Simulation summary

| Crystal | System | Functional | Remark | Result |
|---|---|---|---|---|
| cleavage of the Si–Si bond in the Si cluster model SiH(SiH3)2-SiH3 by aqueous F⁻ | with 4 extra explicit water molecules and 1 M etchant, via an associative route other than the lowest route identified | r²SCAN-D4/SMD//B3LYP-D4 | this method missed its lab check | Gibbs energy barrier at 25 °C (largest rise from the reactants or any minimum reached first) 121.9 kJ/mol |
| the aqueous cleavage of the Si-N bond of Si(OH)3-NHSi(NH2)3 (a cluster model of silicon nitride) by HF | 3 further explicit waters, etchant at 1 mol/L, associative path | r²SCAN-D4/SMD//B3LYP-D4 | this method missed its lab check; ωB97M-V's Si-N barriers are far below those from measured etch rates | Gibbs energy barrier at 25 °C (largest rise from the reactants or any minimum reached first) 48.4 kJ/mol; log10 of the Eyring rate per bond in s⁻¹ (25 °C, 1 mol/L of etchant) 4.3 |
| HCl attack on Ge(GeH3)3–OH (molecular model of germanium) in water with cleavage of the Ge–O bond | explicit solvation by 3 extra waters, 1 molar etchant in preassociated form, direct channel, not via an adduct | LC-ωPBE-D3(BJ)/SMD//B3LYP-D4 | this method missed its lab check; a deeper minimum may come first, from which it would be higher | Gibbs energy barrier at 25 °C (largest rise from the reactants or any minimum reached first) 24.2 kJ/mol; log10 of the Eyring rate per bond in s⁻¹ (25 °C, 1 mol/L of preassociated etchant) 8.6 |
| aqueous oxidation of the Si-As bond of SiH2(OH)-AsH2 (a cluster model of arsenic-doped silicon) by H2O2 with HF | 3 further explicit waters, etchant at 1 mol/L, its parts already together, a second alternative to the lowest path found, multistep oxidation | ωB97M-V/C-PCM//B3LYP-D4 | this method missed its lab check; probably too high, as this functional overestimates saddles with a long O-O bond | Gibbs energy barrier at 25 °C (largest rise from the reactants or any minimum reached first) 120.1 kJ/mol |
| H3PO4-assisted hydrolysis of the Ge–Ge bond in the germanium cluster model Ge(OH)3-GeH3 in aqueous solution | with 3 extra explicit water molecules and 1 M etchant, via an associative route other than the lowest route identified | r²SCAN-D4/SMD//B3LYP-D4 | this method missed its lab check; ωB97M-V's barriers for Ge and SiGe are far above those from measured etch rates | Gibbs energy barrier at 25 °C (largest rise from the reactants or any minimum reached first) 157.6 kJ/mol |
| acidic Si–O hydrolysis (cluster: Si(CH3)F2-OSiH3, model for: low-k SiCOH, etchant: aq. H3O⁺) | 3 additional explicit water molecules, 1 M etchant, associative mechanism | LC-ωPBE-D3(BJ)/SMD//B3LYP-D4 | this method missed its lab check; probably too high, as the hydronium must stay beside the bond | Gibbs energy barrier at 25 °C (largest rise from the reactants or any minimum reached first) 96.2 kJ/mol; log10 of the Eyring rate per bond in s⁻¹ (25 °C, 1 mol/L of etchant) -4.1 |
| wet-etch step in which aqueous HF2⁻ and NH4⁺ together break the Si-Ge bond of the SiGe model Si(GeH3)3-GeH3 | reactants plus 3 explicit H2O, preformed etchant complex conc. 1 M, associative mechanism, alt. to lowest path found | ωB97M-V/SMD//B3LYP-D4 | this method missed its lab check; ωB97M-V's barriers for Ge and SiGe are far above those from measured etch rates | Gibbs energy barrier at 25 °C (largest rise from the reactants or any minimum reached first) 109.8 kJ/mol |
| HCl-mediated Ge–O bond scission in the GeO model cluster Ge(OH)-OGeOH in water | reactants plus 3 explicit H2O, preformed etchant complex conc. 1 M, associative mechanism, alt. to lowest path found | r²SCAN-D4/SMD//B3LYP-D4 | this method missed its lab check; rough, as a constrained structure stands in for a saddle | Gibbs energy barrier at 25 °C (largest rise from the reactants or any minimum reached first) 28.7 kJ/mol |
| oxidation of the Ge–Si bond in GeH(SiH3)(OH)-SiH3 (a cluster model of SiGe) by aqueous H2O2 in the presence of HF | explicit solvation +3 H2O, 1 M etchant, components pre-bound, alternative to the lowest path located, stepwise oxidation | ωB97M-V/SMD//B3LYP-D4 | this method missed its lab check; ωB97M-V's barriers for Ge and SiGe are far above those from measured etch rates | Gibbs energy barrier at 25 °C (largest rise from the reactants or any minimum reached first) 82.6 kJ/mol |
| the aqueous cleavage of the Ge-O bond of GeH(SiH3)2-OH (a cluster model of SiGe) by HCl | 3 further explicit waters, etchant at 1 mol/L, its parts already together, associative path | LC-ωPBE-D3(BJ)/SMD//B3LYP-D4 | this method missed its lab check | Gibbs energy barrier at 25 °C (largest rise from the reactants or any minimum reached first) 15.5 kJ/mol; log10 of the Eyring rate per bond in s⁻¹ (25 °C, 1 mol/L of preassociated etchant) 10.1 |
| peroxyacetic acid/HF oxidation of the Si-Si bond in the silicon cluster model SiH(OH)2-SiH3, in water | explicit solvation +3 H2O, 1 M etchant, components pre-bound, alternative to the lowest path located, stepwise oxidation | PBE0-D3(BJ)/SMD//B3LYP-D4 | this method missed its lab check | Gibbs energy barrier at 25 °C (largest rise from the reactants or any minimum reached first) 63.2 kJ/mol |
| aqueous H2O2/HCl oxidation of the Si-H bond, with Si(SiH3)(OH)2-H as a cluster model of silicon | 3 additional explicit water molecules, 1 M preassociated etchant, stepwise oxidation | LC-ωPBE-D3(BJ)/SMD//B3LYP-D4 | this method missed its lab check | Gibbs energy barrier at 25 °C (largest rise from the reactants or any minimum reached first) 120.8 kJ/mol; log10 of the Eyring rate per bond in s⁻¹ (25 °C, 1 mol/L of preassociated etchant) -8.4 |